DFT results

## tetragonal VMn7Co4Zn2Ga2 (space group P-42m, #111)
r2SCAN meta-GGA results
shear modulus: 72 GPa
Young's modulus: 177 GPa

## rhombohedral Hf2Zr2CN3(01-18) slab (space group R-3m, #166)
r2SCAN meta-GGA results
work function: 2.35 eV

## tetragonal TiW3Cu (space group P4/nmm, #129)
r2SCAN meta-GGA results
magnetic moment: 0.00 μB per atom

## tetragonal Cu2ZnHfTe4 (space group P-42m, #111)
HSE06 hybrid DFT results
volume: 29.0 Å³ per atom

## orthorhombic MnTi2O5 (space group Cmcm, #63)
r2SCAN+U results
density: 4.04 g/cm³
energy above competing phases: 16 meV/atom

## triclinic Cs4Zn2SnGeTe8 (space group P-1, #2)
Boltzmann equation in r2SCAN+rVV10 results
share of the lattice thermal conductivity that is tunnelling between modes at 300 K by the Boltzmann equation in r2SCAN: 44.98 %
ratio of the best direction's lattice thermal conductivity to the worst's at 300 K by the Boltzmann equation in r2SCAN: 1.56
lattice thermal conductivity in its worst direction at 300 K by the Boltzmann equation in r2SCAN: 0.20 W/(m K)
mean width of the phonons, as a share of their frequency, at 300 K by the Boltzmann equation in r2SCAN: 5.64 %
mean lattice thermal conductivity in r2SCAN with dispersion forces at 300 K: 0.27 W/(m K)

## MgZnO2 (space group Pmc21), temperature: 300
Boltzmann equation in r2SCAN results
mean lattice thermal conductivity at 300 K by the Boltzmann equation in r2SCAN: 33.23 W/(m K)
lattice thermal conductivity in r2SCAN at 300 K in the worst direction: 28.2 W/(m K)
ratio of the best direction's lattice thermal conductivity to the worst's at 300 K by the Boltzmann equation in r2SCAN: 1.38
mean width of the phonons, as a share of their frequency, at 300 K by the Boltzmann equation in r2SCAN: 0.83 %
share of the lattice thermal conductivity that is tunnelling between modes at 300 K by the Boltzmann equation in r2SCAN: 0.50 %

## orthorhombic CoNiBe2(011) slab (space group Pmc21, #26)
r2SCAN meta-GGA results
surface energy: 2.49 J/m²

## GaSiAsSe (space group P-6m2)
HSE06 hybrid DFT results
calculated least direct gap: 1.77 eV

## monoclinic CoNi4Zn2Si8 (space group C2/m, #12)
r2SCAN meta-GGA results
formation energy: -0.35 eV per atom

## CsTaF6 (space group R-3)
DD-r2SCANH with spin-orbit coupling results
calculated band gap: 12.03 eV

## orthorhombic MgGaAsTe (space group Pca21, #29)
r2SCAN+rVV10 results
bulk modulus: 52 GPa

## orthorhombic Ta9Ir8AuGa2Ge7 (space group Imm2, #44)
HSE06 hybrid DFT results
calculated band gap: 1.58 eV

## orthorhombic BaHfTe3 (space group Pnma, #62), temperature: 600, bands: hse06, carriers: electrons, doping: 19
AMSET without the carriers' screening of phonons (r2SCAN's bands fitted to HSE06's, with spin-orbit coupling) results
mobility of electrons at 600 K by AMSET: 28 cm²/(V s)
mobility of electrons at 600 K by AMSET along the second-best axis: 25 cm²/(V s)
share of polar phonons in the pure crystal's scattering of electrons at 600 K: 98 %
rate at which polar phonons scatter electrons in the pure crystal at 600 K: 196.1 per ps
mobility with 10¹⁹ electrons per cm³ at 600 K by AMSET: 27 cm²/(V s)
conductivity with 10¹⁹ electrons per cm³ at 600 K by AMSET: 44 S/cm

## cubic W3Mo(321) slab (space group Pm-3n, #223)
r2SCAN meta-GGA results
work function: 4.31 eV

## rhombohedral Y2AsBr2 (space group R-3m, #166)
DFT-LDA results
bulk modulus: 34 GPa

## hexagonal HoMn6Ge6 (space group P6/mmm, #191)
r2SCAN meta-GGA results
formation energy: -0.29 eV per atom

## Mg2Sn(CN2)N2 (space group P-3m1)
r2SCAN meta-GGA results
remark: without LO-TO splitting
highest zone-center phonon: 2229 cm⁻¹

## tungstenite (tungsten(IV) sulfide) (space group P63/mmc, #194), (0001)-oriented surface
r2SCAN+D4 results
surface energy: 0.17 J/m²

## orthorhombic AuSbTe (space group P212121, #19)
r2SCAN+rVV10 results
magnetic moment: 0.00 μB per atom

## tetragonal YCoNiSi2(001) slab (space group I-4m2, #119)
DFT (PBEsol) results
surface energy: 1.91 J/m²

## tetragonal Cu2TiO4 (space group I41/amd, #141), temperature: 300
Boltzmann equation in r2SCAN+U results
remark: without scattering by spins
mean lattice thermal conductivity in r2SCAN+U at 300 K: 13.4 W/(m K)
lattice thermal conductivity in its worst direction at 300 K by the Boltzmann equation in r2SCAN+U: 4.21 W/(m K)
ratio of the best direction's lattice thermal conductivity to the worst's at 300 K by the Boltzmann equation in r2SCAN+U: 4.29

## tetragonal TiNi11Be8 (space group P4/mmm, #123)
r2SCAN, harmonic results
lowest optical phonon at Γ (negative if imaginary) by r2SCAN: 104 cm⁻¹
highest phonon at Γ without the LO shift by r2SCAN: 531 cm⁻¹
lowest phonon among the waves that double the cell (negative if imaginary) by r2SCAN: 54 cm⁻¹
most imaginary phonon (negative, or 0 if there is none) by r2SCAN: 0 cm⁻¹
top of the phonon spectrum by r2SCAN: 533 cm⁻¹
mean phonon frequency by r2SCAN: 327 cm⁻¹

## hexagonal YGaAl(11-28) slab (space group P63/mmc, #194)
DFT (PBEsol) results
surface energy: 1.35 J/m²

## orthorhombic Sr2Ga2O5(100) slab (space group Pbca, #61)
r2SCAN meta-GGA results
remark: perhaps lowered by a distortion
surface energy: 1.09 J/m²

## CuSi2P3 (space group P31), (10-11) surface
r2SCAN+rVV10 results
remark: may be polar
surface energy: 1.24 J/m²

## CuAu2NbTeSe3 (space group Cm), temperature: 600, bands: hse06, carriers: electrons, doping: 19
r2SCAN's bands fitted to HSE06's (with spin-orbit coupling) results
band gap of the bands used, in HSE06 with spin-orbit coupling: 1.54 eV

## hexagonal technetium(10-11) slab (space group P63/mmc, #194)
r2SCAN meta-GGA results
surface energy: 2.94 J/m²

## hexagonal Mn2OsN (space group P-6m2, #187)
OFR2 results
magnetic moment: 0.00 μB per atom

## tetragonal Bi5Ga2O5F6 (space group P4/mmm, #123)
r2SCAN meta-GGA results
volume: 15.4 Å³ per atom

## CsGe2Cl5 (space group Pmn21)
HSE06 hybrid DFT results
calculated band gap: 3.48 eV

## half-Heusler LiCdSb
r2SCAN meta-GGA results
magnetic moment: 0.00 μB per atom